CH3CH2NHCH3 adsorbed on Ni-terminated δ-Ni2Si(100) (axes b < a < c) by rev-vdW-DF2 => smallest bond length between N of the adsorbate and Ni of the surface 2.02 Å, adsorbate C–C bond length 1.51 Å, largest C-N bond length inside the adsorbate 1.49 Å
CH3CC on the Si-terminated C49-TiSi2(021) surface (a < c < b) by r2SCAN+rVV10//rev-vdW-DF2 (remark: the same calculation in rev-vdW-DF2 missed its lab check) => formation energy w.r.t. CH4(g) + H2(g) 3.48 eV